Calculated properties

With r2SCAN+U, we obtain for NiO₈P₂Sr (No. 12) a magnetic moment of 0.00 μB per atom.